- TiSi2 (space group P3212), Ga substituting for Ti, 1 in 9: HSE mean density of states in a window of roughly ±0.4 eV centred on EF 0.286 states/eV per atom
- Al2 Sr1 Te4 (100) surface (space group No. 97), d_slab = 16.4 Å: HSE surface energy 0.15 J/m²
- MgGa2Al2 (space group I4/mmm): PBEsol+D3(BJ) mean density of states in a window of roughly ±0.2 eV centred on EF 0.304 states/eV per atom
- As3 In5 P1 Sb1 (space group No. 44): DFT-LDA (remark: doubtful: it includes the strain energy of another functional's geometry) E_form -0.17 eV atom⁻¹
- Fe4 Hf1 Pd1 (space group No. 216): MVS mean density of states in a window of roughly ±0.4 eV centred on EF 0.716 states/eV per atom, spin polarisation of the electronic states near the Fermi level -55.59 %, largest single-site spin moment (m_max) 2.662 μB
- In3Al4AsSb6 (space group R3m), neutral Sb interstitial, 42-atom cell: GGA-PBEsol calculated ε(lowest unoccupied) − ε(highest occupied) 0.000 eV
- Rb2 S4 Sc1 Y1, (11-20)-oriented film, roughly 8 Å in thickness, outermost Rb sites occupied by Na: HSE calculated Eg (direct) 3.457 eV
- Ba2CuO3 (space group Immm), As substituting for O (next to 2 Cu), 1 in 15: r²SCAN (remark: doubtful) substitution energy 5.04 eV
- Ag5 Cu4 (space group No. 146): r²SCAN E_form 0.12 eV atom⁻¹
- NiAu, (001) film, about 14 Å thick, with Ag for the outermost Au: optB86b-vdW electron work function 4.47 eV
- S8 Sn2 Ti1 W1 (space group No. 12), neutral V_Sn center, simulation box of 24 atoms: HSE mean density of states in a window of roughly ±0.4 eV centred on EF 0.246 states/eV per atom
- Pd5Au4Bi (space group P4/mmm), (110) surface, 9.5 Å film: r2SCAN+SOC (remark: doubtful: it includes the strain energy of another functional's geometry) surface energy 0.96 J/m²
- In3Al3As2Sb4 (space group Cm): r²SCAN lattice parameter a 19.11 angstrom, cell length b 4.383 angstrom, c-axis length 8.811 angstrom
- Al1 Cs1 Te3 (space group No. 14): GGA-PBEsol lattice parameter a 7.982 angstrom, cell length b 13.61 angstrom, c-axis length 7.181 angstrom
- I1 La1 Ni1 O6 (11-20) surface (space group No. 149), d_slab = 7.8 Å: HSE E_vac − E_VBM 6.66 eV
- Ca3 Pd2 Sr2 (space group No. 2): SOGGA11 mean density of states in a window of roughly ±0.4 eV centred on EF 0.588 states/eV per atom